[r²SCAN] cubic antiperovskite Ca3GeO: shear modulus G = 56 GPa, elastic modulus = 130 GPa